DFT results

AlHf4Ge (space group I422) was studied in TPSS (remark: doubtful: it includes the strain energy of another functional's geometry), where its alloy formation enthalpy from the I4/mcm parent compounds Hf2Ge and Hf2Al equals -19.63 meV atom⁻¹.